DFT results

SevenNet-l3i5 (machine-learned potential) gives Hf₂MoRu [P4/mmm] (remark: without LO-TO splitting) an ω_max(Γ) of 160 cm⁻¹.
PET-OMat-S (machine-learned potential) predicts that Ti₆Ga₂N [P3̄m1] (remark: without LO-TO splitting) has an ω_max(Γ) of 566 cm⁻¹.
DFT-PBEsol predicts that La2ZnSi [Fm-3m] (remark: without LO-TO splitting) has an ω_max(Γ) of 215 cm⁻¹.
optB88-vdW predicts that SrAuAg [P-6m2] (remark: without LO-TO splitting) has an ω_max(Γ) of 144 cm⁻¹.
PET-MAD-S 1.6 (machine-learned potential) gives Hf₃TaAl₂C₂ [P3m1] (remark: without LO-TO splitting) an ω_max(Γ) of 616 cm⁻¹.
DFT-PBEsol gives Na₂Te₅ [C2/m] (remark: without LO-TO splitting) an ω_max(Γ) of 145 cm⁻¹.
HSE06+D3(BJ) gives RaIn₂Br₆ [R3] (remark: without LO-TO splitting) an ω_max(Γ) of 230 cm⁻¹.
DFT-PBEsol predicts that SrMg₂As₂O₈ [R3̄] (remark: without LO-TO splitting) has an ω_max(Γ) of 887 cm⁻¹.